Simulation summary

Crystal  System  Method  Remark  Result
amorphous InGaZnO4 quenched at 3 K/ps  Ga atom (bonded to 4 O at 1.82 to 1.88 Å), defect-free quenched configuration #5  LAK on r2SCAN geometries  such values missed their lab check; a learned potential made the glass  NQCC C_Q for Ga-71 12.1 MHz
amorphous indium-gallium oxide (1:2 In:Ga)  Ga atom (bonded to 4 O at 1.82 to 1.85 Å), defect-free quenched configuration #2  r2SCAN with semicore states  such values missed their lab check; a learned potential made the glass  NQCC C_Q for Ga-71 -13.0 MHz
amorphous gallium-zinc oxide (1:1 Ga:Zn)  Ga atom (bonded to 4 O; 2.48 Å from the defect) at interstitial H (charge -1; as a hydroxyl; nearest metals Ga at 2.5 Å, Ga at 2.5 Å, Zn at 2.5 Å, Zn at 2.6 Å and Zn at 2.8 Å)  LAK on r2SCAN geometries  such values missed their lab check; a learned potential made the glass; metals trap two of the electrons, and in HSE06 such forms are almost never as stable as charge +1  NQCC C_Q for Ga-71 -18.4 MHz
amorphous gallium-zinc oxide (2:1 Ga:Zn)  Ga atom (bonded to 4 O; 3.90 Å from the defect) at interstitial H (charge -1; as a hydroxyl; nearest metals Ga at 2.5 Å, Ga at 2.5 Å, Zn at 2.9 Å, Ga at 3.0 Å and Ga at 3.2 Å)  HSE06 on r2SCAN geometries  such values missed their lab check; a learned potential made the glass; metals trap two of the electrons, and in HSE06 such forms are almost never as stable as charge +1; includes a lasting rearrangement of the glass  NQCC C_Q for Ga-71 24.8 MHz
amorphous In-Ga-Zn oxide (In:Ga:Zn = 2:1:3)  Ga atom (bonded to 5 O at 1.88 to 2.07 Å), defect-free, quenched sample 2  HSE06 on r2SCAN geometries  such values missed their lab check; a learned potential made the glass  NQCC C_Q for Ga-71 7.7 MHz
amorphous Ga-Zn oxide (Ga:Zn = 1:2)  Ga atom (bonded to 4 O; 3.36 Å from the defect) at an O vacancy holding two H (charge +2; as one H on metal and a hydroxyl; the missing O was bonded to 1 Ga and 3 Zn; nearest metals Ga at 1.9 Å, Zn at 1.9 Å, Zn at 2.1 Å, Zn at 2.8 Å and Zn at 3.3 Å)  HSE06 on r2SCAN geometries  such values missed their lab check; a learned potential made the glass  NQCC C_Q for Ga-71 -8.2 MHz
amorphous InGaZnO_x (In/Ga/Zn molar ratio 4/2/3)  Ga atom (bonded to 4 O; 3.07 Å from the defect) at interstitial H (charge -1; as a hydroxyl; nearest metals Zn at 2.5 Å, Zn at 2.5 Å, In at 2.6 Å, In at 2.9 Å and In at 3.0 Å)  r2SCAN meta-GGA  such values missed their lab check; a learned potential made the glass; it may ionize in a larger cell; metals trap two of the electrons, and in HSE06 such forms are almost never as stable as charge +1  NQCC C_Q for Ga-71 14.4 MHz; asymmetry parameter of the nuclear quadrupole interaction 0.75
amorphous InGaZnO_x (In/Ga/Zn molar ratio 1/1/2)  Ga atom (bonded to 4 O; 3.88 Å from the defect) at an O vacancy holding one H (charge +1; as H on metal; the missing O was bonded to 1 In and 2 Zn; nearest metals Zn at 1.8 Å, In at 2.0 Å, Zn at 2.8 Å, Zn at 2.9 Å and Zn at 3.0 Å)  HSE06 on r2SCAN geometries  such values missed their lab check; a learned potential made the glass  NQCC C_Q for Ga-71 22.6 MHz
amorphous InGaZnO_x (In/Ga/Zn molar ratio 1/4/1)  Ga atom (bonded to 4 O; to 5 O without the defect; 3.82 Å from the defect) at an O vacancy (charge +2; the missing O was bonded to 3 Ga; nearest metals Ga at 1.8 Å, Ga at 2.1 Å, Ga at 2.3 Å, In at 2.8 Å and Ga at 3.3 Å)  r2SCAN meta-GGA  such values missed their lab check; a learned potential made the glass; includes a lasting rearrangement of the glass  NQCC C_Q for Ga-71 -14.0 MHz; asymmetry parameter of the nuclear quadrupole interaction 0.58
amorphous InGaZnO_x (In/Ga/Zn molar ratio 1/3/2)  Ga atom (bonded to 5 O; to 4 O without the defect; 3.31 Å from the defect) at an O vacancy (charge +2; the missing O was bonded to 1 In, 1 Ga and 1 Zn; nearest metals Zn at 2.4 Å, In at 2.5 Å, Ga at 2.8 Å, Zn at 3.1 Å and Zn at 3.3 Å)  HSE06 on r2SCAN geometries  such values missed their lab check; a learned potential made the glass  NQCC C_Q for Ga-71 19.3 MHz
amorphous indium-gallium oxide (1:1 In:Ga)  Ga atom (bonded to 4 O at 1.84 to 1.85 Å), defect-free quenched configuration #4  HSE06 on r2SCAN geometries  such values missed their lab check; a learned potential made the glass  NQCC C_Q for Ga-71 -9.8 MHz
amorphous gallium-zinc oxide (5:1 Ga:Zn)  Ga atom (bonded to 4 O; 3.39 Å from the defect) at an O vacancy holding two H (charge 0; as two H on metals; the missing O was bonded to 3 Ga; nearest metals Ga at 1.6 Å, Ga at 2.0 Å, Ga at 2.1 Å, Ga at 3.5 Å and Ga at 3.5 Å)  r2SCAN meta-GGA  such values missed their lab check; a learned potential made the glass  NQCC C_Q for Ga-71 23.0 MHz; asymmetry parameter of the nuclear quadrupole interaction 0.78